ωB97M-V with measured sublimation enthalpies and rev-vdW-DF2's formation energy of the solid predicts that the reaction TiI4(g) + 4/3 Si3H8(g) → TiSi2(s) + 2 SiI2(g) + 16/3 H2(g) (remark: this method missed its lab check) has a ΔH_r at 298 K of 0.94 eV.
ωB97M-V with measured sublimation enthalpies predicts that the reaction Ir(CH2CHCHCH2)Cp(g) + 47/2 H2O2(g) → Ir(s) + 9 CO2(g) + 29 H2O(g) (remark: this method missed its lab check) has a ΔH_r at 298 K of -78.02 eV.
ωB97M(2) with measured sublimation enthalpies gives the reaction Ru(Me-amd)2(CO)2(g) + 2 AlH3(N(CH3)3)(g) → Ru(s) + 2 AlH2(Me-amd)(g) + 2 N(CH3)3(g) + 2 CO(g) + H2(g) (Me-amd: N,N'-dimethylacetamidinate) (remark: the same calculation in ωB97M-V missed its lab check) a ΔH_r at 298 K of 0.15 eV.
CCSD(T) with measured sublimation enthalpies predicts that the reaction 3 MoO2Cl2(g) + 4 CO(g) → Mo(s) + 2 MoOCl3(g) + 4 CO2(g) has a ΔH_r at 298 K of -2.09 eV.
ωB97M-V with measured sublimation enthalpies and rev-vdW-DF2's formation energy of the solid gives the reaction 13/3 AlH3(N(CH3)3)(g) + TiBr4(g) → Al3Ti(s) + 4/3 AlBr3(g) + 13/3 N(CH3)3(g) + 13/2 H2(g) (remark: this method missed its lab check) a ΔH_r at 298 K of -1.40 eV.
CCSD(T) with measured sublimation enthalpies and rev-vdW-DF2's formation energy of the solid gives the reaction IrCp(CO)2(g) + 3/2 Al(CH3)2Cl(g) → IrAl(s) + 1/2 AlCl3(g) + CpH(g) + 3/2 C2H2(g) + 2 CO(g) + 5/2 H2(g) a ΔH_r at 298 K of 3.55 eV.
ωB97M(2) with measured sublimation enthalpies and rev-vdW-DF2's formation energy of the solid predicts that the reaction 2 Co(acac)2(g) + 9 Al(N(CH3)2)3(g) → Co2Al9(s) + 4 CH3CHCH2(g) + 19 CH3NCH2(g) + 4 C2H4(g) + 8 HCN(g) + 8 CO(g) + 47/2 H2(g) (acac: acetylacetonate) (remark: the same calculation in ωB97M-V missed its lab check) has a ΔH_r at 298 K of 48.72 eV.
ωB97M(2) with measured sublimation enthalpies gives the reaction Rh(C2H4)2Cp(g) + 5/2 CH3CH(CH3)OH(g) → Rh(s) + 5/2 CH3C(CH3)O(g) + 9/2 C2H4(g) (remark: the same calculation in ωB97M-V missed its lab check) a ΔH_r at 298 K of 1.95 eV.